Relaxed structures from a DFT study of the step O-SiH2(NEt2)* + H2O → O-SiH2(OH)* + HNEt2 (earlier: SiH2(NEt2)2 binds at O-H and loses NEt2 as HNEt2) on amorphous InGaZnO4 with 6.9 OH per nm²

They can include metastable forms, forms that only their symmetry keeps from distorting, and reference structures, such as a clean host or a free molecule. Many lattices were held, and may come from another functional. Learned potentials proposed many of the starting structures, and made any amorphous part.

A slab (12 Ga, 16 H, 12 In, 56 O, 1 Si and 12 Zn atoms), relaxed in r2SCAN+rVV10 with the first 49 atoms held:
109
Lattice="10.829 0 0 0.3179 10.7511 0 0 0 22" pbc="T T F"
H 6.159 1.301 4.788
H 9.985 6.903 4.75
O 6.706 1.677 5.482
H 1.832 8.44 5.487
O 10.09 6.826 5.7
O 8.868 9.608 5.8
H 6.772 5.285 5.884
O 2.513 8.651 6.131
H 3.297 10.146 6.311
O 6.423 4.947 6.713
Zn 3.717 7.121 6.652
Zn 6.086 3.032 6.78
O 2.601 5.678 6.766
Zn 0.766 6.134 6.838
Ga 9.493 8.29 6.821
In 7.698 0.346 6.874
O 3.888 10.652 6.912
O 5.386 7.717 7.192
O 0.259 7.92 7.801
O 4.489 2.702 7.864
Ga 4.83 9.322 7.923
O 7.258 2.042 8.019
O 1.716 3.176 7.993
Zn 1.709 9.127 7.986
H 9.552 5.044 8.146
O 6.345 10.305 8.126
In 2.622 1.39 8.152
O 10.501 5.272 8.197
O 8.415 7.617 8.2
In 3.377 4.463 8.328
In 6.727 6.307 8.395
O 9.246 10.39 8.537
O 0.994 0.127 8.631
O 3.435 8.628 8.993
O 4.987 5.459 9.332
Ga 10.218 0.599 9.431
In 5.629 1.426 9.35
O 8.09 4.944 9.369
O 9.913 2.411 9.484
Zn 8.079 2.971 9.499
In 7.68 9.351 9.533
In 0.573 3.853 9.64
In 10.23 7.105 9.588
O 3.678 0.929 9.87
O 2.184 5.177 9.933
Zn 4.381 7.154 10.131
O 6.286 7.765 10.135
O 6.467 2.804 10.714
Zn 2.419 8.978 10.718
O 0.559 8.515 10.632
O 6.572 0.069 10.724
O 1.549 2.36 10.88
Zn 5.658 4.571 11.05
O 10.398 5.529 10.966
Ga 8.672 4.971 11.2
O 8.762 8.318 11.217
O 9.963 0.351 11.281
Ga 2.907 1.182 11.635
O 3.305 7.307 11.657
Ga 7.104 7.548 11.843
Ga 10.277 9.344 11.855
O 8.899 3.278 11.963
In 2.291 5.421 12.031
O 7.17 5.713 11.979
O 3.062 10.09 12.093
In 10.767 2.177 12.21
In 6.567 1.296 12.329
O 4.232 4.565 12.386
O 4.47 1.638 12.652
Zn 4.096 8.582 12.925
O 6.012 8.483 12.998
O 1.644 1.322 13.226
O 0.979 4.061 13.293
Ga 4.727 3.243 13.542
O 1.27 6.615 13.545
O 10.827 9.612 13.604
O 7.554 0.062 13.703
O 6.608 2.947 13.805
Ga 8.416 3.356 13.781
H 1.825 7.316 13.972
Zn 1.919 10.283 13.982
O 9.782 2.141 14.24
O 9.133 4.962 14.267
O 8.369 7.944 14.307
Ga 7.091 9.267 14.293
Zn 9.3 0.325 14.514
Ga 0.222 5.363 14.512
O 2.859 8.615 14.465
H 5.236 5.64 14.616
In 1.491 2.557 14.869
Zn 10.301 8.421 15.035
O 3.624 3.113 15.057
Ga 8.494 6.378 15.281
H 3.27 8.419 15.322
H 3.778 3.796 15.725
O 1.412 0.664 15.786
O 10.299 6.67 15.754
O 6.254 9.52 15.903
O 0.983 4.297 15.95
Si 5.491 6.018 16.044
H 5.888 10.405 16.001
O 9.963 10.05 16.14
H 0.661 0.409 16.341
O 7.084 5.993 16.326
H 5.311 8.264 16.28
O 4.759 7.437 16.369
H 0.544 4.382 16.802
H 9.256 9.974 16.788
H 4.819 4.996 16.898

A slab (12 Ga, 16 H, 12 In, 56 O, 1 Si and 12 Zn atoms), relaxed in rev-vdW-DF2 with the first 49 atoms held:
109
Lattice="10.829 0 0 0.3179 10.7511 0 0 0 22" pbc="T T F"
H 6.159 1.301 4.788
H 9.985 6.903 4.75
O 6.706 1.677 5.482
H 1.832 8.44 5.487
O 10.09 6.826 5.7
O 8.868 9.608 5.8
H 6.772 5.285 5.884
O 2.513 8.651 6.131
H 3.297 10.146 6.311
O 6.423 4.947 6.713
Zn 3.717 7.121 6.652
Zn 6.086 3.032 6.78
O 2.601 5.678 6.766
Zn 0.766 6.134 6.838
Ga 9.493 8.29 6.821
In 7.698 0.346 6.874
O 3.888 10.652 6.912
O 5.386 7.717 7.192
O 0.259 7.92 7.801
O 4.489 2.702 7.864
Ga 4.83 9.322 7.923
O 7.258 2.042 8.019
O 1.716 3.176 7.993
Zn 1.709 9.127 7.986
H 9.552 5.044 8.146
O 6.345 10.305 8.126
In 2.622 1.39 8.152
O 10.501 5.272 8.197
O 8.415 7.617 8.2
In 3.377 4.463 8.328
In 6.727 6.307 8.395
O 9.246 10.39 8.537
O 0.994 0.127 8.631
O 3.435 8.628 8.993
O 4.987 5.459 9.332
Ga 10.218 0.599 9.431
In 5.629 1.426 9.35
O 8.09 4.944 9.369
O 9.913 2.411 9.484
Zn 8.079 2.971 9.499
In 7.68 9.351 9.533
In 0.573 3.853 9.64
In 10.23 7.105 9.588
O 3.678 0.929 9.87
O 2.184 5.177 9.933
Zn 4.381 7.154 10.131
O 6.286 7.765 10.135
O 6.467 2.804 10.714
Zn 2.419 8.978 10.718
O 6.546 0.054 10.746
O 0.553 8.516 10.658
O 1.557 2.372 10.924
O 10.408 5.526 10.989
Zn 5.632 4.566 11.071
Ga 8.669 4.967 11.221
O 9.957 0.354 11.303
O 8.759 8.312 11.252
Ga 2.926 1.183 11.661
O 3.304 7.298 11.67
Ga 7.09 7.545 11.86
Ga 10.283 9.344 11.912
O 8.897 3.277 12.022
O 7.156 5.702 12.01
In 2.266 5.417 12.066
O 3.062 10.084 12.113
In 10.777 2.172 12.27
In 6.596 1.296 12.354
O 4.233 4.576 12.447
O 4.487 1.629 12.697
Zn 4.099 8.574 12.95
O 6.018 8.467 13.051
O 1.662 1.317 13.293
O 0.98 4.069 13.367
Ga 4.731 3.239 13.603
O 1.241 6.646 13.588
O 7.562 0.048 13.75
O 10.821 9.616 13.679
O 6.615 2.931 13.871
Ga 8.421 3.381 13.855
H 1.832 7.323 14.035
Zn 1.934 10.276 14.062
O 9.797 2.159 14.321
O 9.117 4.995 14.376
Ga 7.053 9.28 14.381
O 8.348 7.976 14.515
O 2.877 8.589 14.517
Zn 9.283 0.345 14.601
Ga 0.225 5.384 14.598
H 5.269 5.727 14.726
In 1.511 2.554 14.957
O 3.664 3.088 15.152
Zn 10.292 8.444 15.154
H 3.302 8.4 15.383
Ga 8.483 6.384 15.462
H 3.821 3.783 15.824
O 1.476 0.653 15.893
O 10.314 6.68 15.888
O 6.134 9.599 15.949
O 1.035 4.322 16.042
H 5.725 10.482 15.98
Si 5.474 6.048 16.185
O 10.04 10.116 16.251
H 0.678 0.395 16.403
H 5.264 8.32 16.409
O 7.074 5.978 16.522
O 4.734 7.471 16.545
H 0.577 4.386 16.898
H 9.35 10.055 16.935
H 4.759 5.004 16.996

A slab (12 Ga, 16 H, 12 In, 56 O, 1 Si and 12 Zn atoms), relaxed in PBEsol with the first 49 atoms held:
109
Lattice="10.829 0 0 0.3179 10.7511 0 0 0 22" pbc="T T F"
H 6.159 1.301 4.788
H 9.985 6.903 4.75
O 6.706 1.677 5.482
H 1.832 8.44 5.487
O 10.09 6.826 5.7
O 8.868 9.608 5.8
H 6.772 5.285 5.884
O 2.513 8.651 6.131
H 3.297 10.146 6.311
O 6.423 4.947 6.713
Zn 3.717 7.121 6.652
Zn 6.086 3.032 6.78
O 2.601 5.678 6.766
Zn 0.766 6.134 6.838
Ga 9.493 8.29 6.821
In 7.698 0.346 6.874
O 3.888 10.652 6.912
O 5.386 7.717 7.192
O 0.259 7.92 7.801
O 4.489 2.702 7.864
Ga 4.83 9.322 7.923
O 7.258 2.042 8.019
O 1.716 3.176 7.993
Zn 1.709 9.127 7.986
H 9.552 5.044 8.146
O 6.345 10.305 8.126
In 2.622 1.39 8.152
O 10.501 5.272 8.197
O 8.415 7.617 8.2
In 3.377 4.463 8.328
In 6.727 6.307 8.395
O 9.246 10.39 8.537
O 0.994 0.127 8.631
O 3.435 8.628 8.993
O 4.987 5.459 9.332
Ga 10.218 0.599 9.431
In 5.629 1.426 9.35
O 8.09 4.944 9.369
O 9.913 2.411 9.484
Zn 8.079 2.971 9.499
In 7.68 9.351 9.533
In 0.573 3.853 9.64
In 10.23 7.105 9.588
O 3.678 0.929 9.87
O 2.184 5.177 9.933
Zn 4.381 7.154 10.131
O 6.286 7.765 10.135
O 6.467 2.804 10.714
Zn 2.419 8.978 10.718
O 0.562 8.513 10.633
O 6.557 0.064 10.729
O 1.548 2.357 10.889
Zn 5.661 4.572 11.047
O 10.404 5.531 10.967
Ga 8.676 4.971 11.195
O 8.762 8.316 11.222
O 9.96 0.348 11.283
Ga 2.916 1.182 11.637
O 3.297 7.302 11.646
Ga 7.101 7.539 11.839
Ga 10.286 9.342 11.856
O 8.906 3.287 11.97
In 2.295 5.407 12.044
O 7.175 5.706 11.984
O 3.073 10.084 12.094
In 10.772 2.173 12.223
In 6.56 1.285 12.34
O 4.255 4.585 12.403
O 4.47 1.646 12.663
Zn 4.1 8.57 12.908
O 6.012 8.452 13.016
O 1.65 1.299 13.235
O 0.979 4.045 13.313
Ga 4.739 3.253 13.554
O 1.312 6.583 13.587
O 10.824 9.593 13.613
O 7.522 0.042 13.74
O 6.615 2.92 13.817
Ga 8.418 3.352 13.786
H 1.878 7.313 14.004
Zn 1.926 10.263 14.004
O 9.772 2.119 14.235
O 9.131 4.937 14.344
Ga 7.075 9.238 14.323
O 8.364 7.933 14.382
O 2.859 8.569 14.446
Zn 9.285 0.307 14.494
Ga 0.236 5.351 14.545
H 5.293 5.544 14.641
In 1.522 2.537 14.884
O 3.654 3.105 15.082
Zn 10.285 8.416 15.059
H 3.314 8.337 15.29
Ga 8.494 6.359 15.353
H 3.799 3.816 15.741
O 1.441 0.638 15.804
O 10.31 6.666 15.788
O 6.217 9.483 15.93
O 1.012 4.275 15.979
H 5.815 10.365 16.011
Si 5.492 6.003 16.072
O 10.055 10.085 16.138
H 5.32 8.282 16.233
H 0.61 0.372 16.26
O 4.735 7.44 16.297
O 7.088 5.997 16.413
H 0.52 4.303 16.817
H 9.381 10.037 16.837
H 4.791 5.004 16.959
